According to r²SCANh, Cu15Zn8InSi8Te16S16 (No. 1) has a calculated band gap including spin-orbit coupling of 1.26 eV, a mass per unit volume of 5.09 g cm⁻³ and a decomposition energy (negative if stable) of 81 meV/atom.
According to r²SCAN+rVV10, Cs2Cd3TeS3 (No. 33) has a B0 of 25 GPa.
According to DFT (r2SCAN), Hf3CuBe5 intermetallic (No. 189) has a net spin moment of 0.00 μ_B/atom.
At the DFT (r2SCAN) level, CeZr2CN2 (No. 12) shows a shear modulus μ of 138 GPa and a Young's modulus E of 339 GPa.